{"compound": "the reaction Ir(EtCp)(CO)2* + H* → Ir(CO)2* + EtCpH* on Ir(111)", "system": "EtCpH: 1-ethylcyclopentadiene", "method": "optB88-vdW//rev-vdW-DF2", "remark": "the same calculation in rev-vdW-DF2 missed its lab check; the saddle is only one stage's, and another may be higher; DFT didn't follow the whole path", "activation barrier from the separately adsorbed reactants [eV]": 1.50}
{"compound": "H2O* + F* → HF* + OH* on Mo(110) predosed to 10.7 F per nm²", "system": "1.12 nm² cell", "method": "RPBE//rev-vdW-DF2", "remark": "the layer rearranges into a higher form than its reference, and a lower one may exist; the layer has a lower arrangement that the search missed", "activation barrier from the separately adsorbed reactants [eV]": 0.56}
{"compound": "cyclo[C(C(CH3)2)CHCHC(CH3)CHCH]_ad + O_ad → cyclo[C(C(CH2)(CH3))CHCHC(CH3)CHCH]_ad + OH_ad on the (0001) surface of Ru", "method": "r²SCAN+rVV10//rev-vdW-DF2", "remark": "the same calculation in rev-vdW-DF2 missed its lab check", "activation barrier from the separately adsorbed reactants [eV]": 1.56}
{"compound": "CH2CHCHCHO* + O* -> CH2CHCHCO* + OH* on Rh (211)", "method": "rev-vdW-DF2", "remark": "this method missed its lab check", "activation barrier from the separately adsorbed reactants [eV]": 1.51}
{"compound": "conversion of surface-bound cyclo[CH2CHCHCHCHCHCHCH] to cyclo[CHCHCHCHCHCHCHCH] by O adatoms, with OH* as co-product, on Cu(111)", "method": "RPBE//rev-vdW-DF2", "activation barrier from the separately adsorbed reactants [eV]": 0.44}